When Cu segregated to the Σ3 (111)[1-10] symmetric tilt GB in body-centred cubic Mo (dopant on Mo site, 2.91 dopant atoms/nm²) is calculated with LAK + Landauer transport (remark: the same calculation in r2SCAN missed its lab check on pure metals' clean boundaries; may not be converged), the RA_doped − RA_clean is 0.042 fΩ m², the RA product is 0.849 fΩ m², the average electron reflection coefficient is 49.7 % and the Landauer–Büttiker conductance per unit area is 0.5853 ×10¹⁵ S/m².
We ran LAK + Landauer transport on W at the (10-11)[1-210] symmetric tilt boundary in hexagonal close-packed Ru (dopant on Ru site, 7.6 dopant atoms/nm²) (remark: the same calculation in r2SCAN missed its lab check on pure metals' clean boundaries; may not be converged) and found that its RA_doped − RA_clean is 0.226 fΩ m², its RA product is 0.514 fΩ m², its average electron reflection coefficient is 45.6 % and its Landauer–Büttiker conductance per unit area is 0.8867 ×10¹⁵ S/m².
When W substituting for Al at the Σ5 (310)[001] symmetric tilt grain boundary in CsCl-type NiAl (3.86 solute atoms per nm²) is calculated with r2SCAN + Landauer transport (remark: this method missed its lab check on pure metals' clean boundaries; the solute changed the boundary's structure; may not be converged), the RA_doped − RA_clean is 0.353 fΩ m², the RA product is 0.928 fΩ m², the average electron reflection coefficient is 48.1 % and the Landauer–Büttiker conductance per unit area is 0.5189 ×10¹⁵ S/m².
When interstitial C at the Σ9 (221)[1-10] symmetric tilt grain boundary in CsCl-type RuAl (1.25 solute atoms per nm²) is calculated with r2SCAN + Landauer transport (remark: this method missed its lab check on pure metals' clean boundaries; may not be converged), the RA_doped − RA_clean is 0.213 fΩ m², the RA product is 1.06 fΩ m², the average electron reflection coefficient is 59.4 % and the Landauer–Büttiker conductance per unit area is 0.5589 ×10¹⁵ S/m².
We ran PBEsol + Landauer transport on O at the Σ3 (111)[1-10] symmetric tilt grain boundary (coherent twin) in fcc Cu (interstitial, 6.02 solute atoms per nm²) (remark: the same calculation in r2SCAN missed its lab check on pure metals' clean boundaries) and found that its RA_doped − RA_clean is 1.32 fΩ m², its RA product is 1.35 fΩ m², its average electron reflection coefficient is 60.0 % and its Landauer–Büttiker conductance per unit area is 0.4460 ×10¹⁵ S/m².
When Cu solute at the Σ9 (221)[1-10] STGB in fcc Rh (dopant on Rh site, 4.62 dopant atoms/nm²) is calculated with LAK + Landauer transport (remark: the same calculation in r2SCAN missed its lab check on pure metals' clean boundaries; may not be converged), the RA_doped − RA_clean is 0.171 fΩ m², the RA product is 0.568 fΩ m², the average electron reflection coefficient is 56.4 % and the Landauer–Büttiker conductance per unit area is 0.9933 ×10¹⁵ S/m².
We ran r2SCAN + Landauer transport on Sn substituting for Co at the Σ11 (113)[1-10] symmetric tilt grain boundary in fluorite CoSi2 (1.07 solute atoms per nm²) (remark: this method missed its lab check on pure metals' clean boundaries; may not be converged) and found that its RA_doped − RA_clean is 0.53 fΩ m², its RA product is 2.52 fΩ m², its average electron reflection coefficient is 66.9 % and its Landauer–Büttiker conductance per unit area is 0.2655 ×10¹⁵ S/m².